Calculated properties

Crystal & Symmetry & System & Functional & Remark & Result \\
\hline
zinc oxide & - & H–vacancy defect pair (H_i–v_O), μ_tot(q = +3) = 0 μB, μ_tot(q = +2) = 1 μB, q = +3 in a metastable atomic configuration & DD-r²SCAN & one charge is never the lowest (negative U); the pair isn't bound at some charges; from an extrapolated curve; such values missed their lab check & E_rel (q = +2, from the q = +3 geometry) 1.11 eV \\
the reaction CH3OH* → CH3* + OH* on Ru(0001) precovered with 1.3 (EtCp) per nm² & - & 1.59 nm² cell & RPBE//rev-vdW-DF2 & not checked against measurements & ΔE of reaction with adsorbates at infinite separation -0.41 eV \\
gas-phase ion-pair formation e⁻ + InMe2(AsH3) → InMe2⁻ + AsH3⁺ + e⁻ & - & - & B2GP-PLYP-D3(BJ)//ωB97X-D3(BJ) & not checked against measurements & thermodynamic energy threshold E_thr at 0 K 8.64 eV \\
gaseous SiHBr3 & - & name: tribromosilane & ωB97M-V//ωB97X-D3(BJ) & not checked against measurements & adiabatic EA 0.91 eV; first VDE of the corresponding monoanion 2.73 eV \\
Ca2MgPt2 & Immm, No. 71 & (101) single crystal, transport along [11-1], fully diffuse surface scattering (p = 0) & r²SCAN + a Boltzmann size-effect model & not checked against measurements; its bulk resistivity comes from a calculation that missed its lab check & 295 K resistivity of a 5 nm-thick film 28.8 μΩ cm; 295 K resistivity of a 10 nm-thick film 20.3 μΩ cm; 295 K resistivity of a 20 nm-thick film 15.5 μΩ cm \\
SiH2Cl2 adsorbed on Ge(100)-(2×1), with one OH and one H on each dimer, and every OH on the same side of the row & - & coverage 0.78 per nm², reacted: split into SiOH2Cl2 (with OH from the surface, unbound) and H (on Ge), 1 Si-H bond opened & rev-vdW-DF2//r²SCAN+rVV10 & not checked against measurements; other products may be lower & adsorption energy with surface reaction, referenced to the gas-phase molecule (exothermic negative) -1.46 eV \\
single Rh adatom on clean ZrN(100) & - & - & RPBE & the same calculation in r2SCAN+rVV10 missed its lab check on metal adatoms; the program warned about an electronic state & atomic adsorption energy with respect to the isolated atom (negative means binding) -3.950 eV \\
the gas-phase dissociative ionization e⁻ + AlH2(iBu) → AlH(iBu)⁺ + H + 2 e⁻ & - & - & PBE0-D3(BJ)//ωB97X-D3(BJ) & not checked against measurements & thermodynamic energy threshold E_thr at 0 K 9.53 eV \\
gallium nitride & P63mc, No. 186 & Sn_N at the (0001) I2 stacking fault, in the q = -1 charge state & PBEsol on r²SCAN geometries & not checked against measurements & dopant segregation energy at the site closest to the fault plane, taken from the side of the polar fault with the lower dopant energy, negative values meaning segregation is favored -0.025 eV \\
clean TiN(100) & - & reaction Mo(MeCp)(CO)2(NO) → Mo(MeCp)(CO)2(NO)* (between the inhibitors; Mo(MeCp)(CO)2(NO) = dicarbonyl(methylcyclopentadienyl)(nitrosyl)molybdenum) at a full inhibitor layer of acetylacetone (enol) (bound by Hacac → C5H7O2* + ½ H2; 3.4 per nm²), less one molecule per cell,, 1.78 nm² of surface per supercell & optB88-vdW//r²SCAN+rVV10 & not checked against measurements & ΔE, separated reactants → adsorbed products -1.51 eV \\
clean tantalum (110) surface & - & ordered monolayer of the thiol C2H6S (R-SH → RS* + ½ H2, R = ethyl) & optB88-vdW on rev-vdW-DF2 geometries & not checked against measurements; a small difference, which magnifies errors & reaction energy ΔEr per molecule inserted into the monolayer (from 3.72 to 4.35 molecules/nm², negative if downhill) -2.4 eV; reaction energy ΔEr per molecule inserted into the monolayer (from 4.35 to 5.21 molecules/nm², negative if downhill) -2.1 eV \\
an extra Cu atom in amorphous La2Si2O7 & - & mean over cells' lowest sites & r²SCAN & not checked against measurements; a learned potential made the glass & E(2+/+) - E_VBM 1.71 eV; E(+/−) - E_VBM 3.61 eV \\
cleavage of HBr* to Br* + H* on Mo(110) with a preadsorbed N adlayer of areal density 8.0 nm⁻² & - & slab area 1.12 × 10⁻¹⁴ cm² per cell & rev-vdW-DF2 & this method missed its lab check on clean surfaces' barriers; the layer rearranges into a higher form than its reference, and a lower one may exist; the barrier may be far too high, as the top wasn't joined to the reactant; no saddle, as the path falls straight to the products & energy barrier of the proposed pathway from the adsorbed reactant 0.52 eV; maximum energy along the proposed path relative to the separately adsorbed products 1.81 eV \\
Co(CH3C(O)CHC(CH2)O)(acac)2 adsorbed on Si-terminated CoSi2(111) & - & acac: acetylacetonate & rev-vdW-DF2 & some starts fell apart, so it may be short-lived & net charge of the adsorbed species by Bader analysis -2.10 e; Δφ on adsorption at 1.49 nm² per adsorbate -1.74 eV; maximum harmonic vibrational wavenumber of the adsorbate 3104 cm^-1 \\
added Na atom in a-Na2Si2O5 & - & q = +1 e, averaged over the simulation cells & r²SCAN & a learned potential made the glass & Bader charge of Na in the initial state of the migration 0.91 e; net spin moment at the start of migration 0 μ_B; d_min(Na–X), X = any atom, migration initial state 2.33 Å; E_strain(IS) of the amorphous host, migration 1.29 eV \\
CH3NCH_ads → CH2NCH_ads + H_ads on silicon-terminated TaSi2(10-12) & - & - & rev-vdW-DF2 & not checked against measurements; the surface itself rearranges & ΔE of reaction with adsorbates at infinite separation -0.03 eV \\
the reaction cyclo[CH(CH3)CH2CH2CH2CH2]* → cyclo[C(CH3)CH2CH2CH2CH2]* + H* on Rh(211) & - & - & harmonic transition-state theory on RPBE//rev-vdW-DF2 & the reactant is unbound in this method, so this means little & log10 of the rate constant of the forward reaction in s⁻¹ at 200 °C 6.5; log10 of the rate constant of the forward reaction in s⁻¹ at 300 °C 7.5; log10 of the rate constant of the forward reaction in s⁻¹ at 400 °C 8.2 \\
CH3CH2C adsorbed on Si-terminated IrSi(011) (axes b < a < c) & - & - & rev-vdW-DF2 & - & net charge of the adsorbed species by Bader analysis -0.09 e; Δφ on adsorption at 1.57 nm² per adsorbate -0.46 eV; maximum harmonic vibrational wavenumber of the adsorbate 3025 cm^-1 \\
gas-phase oxidative addition RhCp + CH4 → RhH(CH3)Cp & - & - & PBE0-D3(BJ)//ωB97X-D3(BJ) & the same calculation in ωB97M-V missed its lab check on transition metals' reaction enthalpies & 298 K reaction enthalpy -53.0 kJ mol⁻¹ \\
SiBrCl3 adsorbed on Si-terminated C49-TiSi2(021) (axes a < c < b) & - & - & optB88-vdW//rev-vdW-DF2 & the same calculation in rev-vdW-DF2 missed its lab check & ΔE_ads (negative for stable adsorption) -0.49 eV; formation energy relative to HCl(g), SiH4(g), HBr(g) and H2(g) -3.70 eV \\
the gas-phase dissociation AsEt3⁺ → AsEt2⁺ + C2H5 & - & - & ωB97M-V//ωB97X-D3(BJ) & not checked against measurements & fragmentation energy at 0 K 2.34 eV \\
W native oxide, modeled as a-WO3 with 4.1 OH/nm² & - & reaction O-[C3H9Si]* + MoO2Cl2 → O-MoOCl2(O[C3H9Si])* at a full inhibitor layer of (dimethylamino)trimethylsilane (bound by SiMe3(NMe2) + H* → SiC3H9* + C2H7N; 2.7 per nm²), less one molecule per cell,, 1.46 nm² of surface per supercell & rev-vdW-DF2//r²SCAN+rVV10 & not checked against measurements; one patch of a glass that a learned potential made & transition-state level, with the zero of energy at the separated reactants 0.83 eV; ETS − EIS, with the adsorbed state as initial state (IS) 1.43 eV; ΔE, separated reactants → adsorbed products -0.61 eV \\
InGaZnO4 (amorphous, quench rate = 3 K/ps) & - & O atom (bonded to 1 In and 3 Zn; to 1 In and 2 Zn without the defect; 2.68 Å from the defect) at interstitial H (charge -1; as H on metal; nearest metals Ga at 1.6 Å, In at 2.1 Å, Zn at 2.6 Å, Zn at 3.2 Å and Zn at 3.3 Å) & LAK on r²SCAN geometries & such values missed their lab check; a learned potential made the glass; usually not the lowest form at this charge; includes a lasting rearrangement of the glass & electric quadrupole coupling constant C_Q of the O-17 nucleus 4.04 MHz \\
gaseous CF3CH2 & - & name: 2,2,2-trifluoroethyl radical & ωB97X-D3(BJ) & - & zero-point vibrational energy (ZPVE) 1.028 eV; lowest harmonic frequency 105 cm^-1; highest harmonic vibrational frequency 3330 cm^-1 \\